| Formula | Symmetry | Case | Functional | Remark | Surface energy γ [J m-2] |
|---|---|---|---|---|---|
| Ta2NbGe4Si2 | C222 | (001) surface, 20.0 Å film | r²SCAN | - | 1.94 |
| C54 TiSi₂(010) slab | Fddd | 6.1 Å thin film | PBE | doubtful: it includes the strain energy of another functional's geometry | 1.88 |
| scheelite-type PbWO₄(001) slab | - | 11.6 Å thin film | PBE | - | 0.25 |
| VCo2Sn | Fm-3m | (110) surface, 8.4 Å film | MACE-MPA-0 (machine-learned potential) | - | 1.41 |
| Ru₂CoAl₃(100) slab | Cmmm | 6.2 Å thin film | r²SCAN | - | 2.47 |
| gupeiite (Fe₃Si) | - | (110) facet, 7.8 Å thin film | WC | doubtful: it includes the strain energy of another functional's geometry | 2.71 |
| In3PAsSb | Cm | (010) surface, 8.9 Å film | r²SCAN | - | 0.52 |
| InAlSbBi(112̄0) slab | R3m | 4.6 Å thin film | SevenNet-0 (machine-learned potential) | - | 0.31 |
| HfZrN | Pmn21 | (100) surface, 4.9 Å film | PBE | doubtful: it includes the strain energy of another functional's geometry | 2.25 |
| zinc-blende AlP | F-43m | (110) surface, 3.9 Å film | PBEsol | - | 0.81 |
| ZrTiO₄(100) slab | Pmma | 3.9 Å thin film | PBEsol | - | 0.71 |
| In₃Al₂GaN₆(010) slab | Cm | 5.0 Å thin film | PBEsol | - | 1.73 |
| HfGeO₄(100) slab | I4̄m2 | 5.7 Å thin film | PBEsol | - | 0.89 |
| Ti₄CN(100) slab | I4̄m2 | 6.2 Å thin film | PET-OMat-S (machine-learned potential) | - | 1.79 |
| Al₂InGa₃Sb₆(010) slab | Cm | 13.1 Å thin film | LDA | doubtful: it includes the strain energy of another functional's geometry | 0.67 |
| KLaTi₂O₆(100) slab | I4̄2m | 11.1 Å thin film | PBE | - | 0.72 |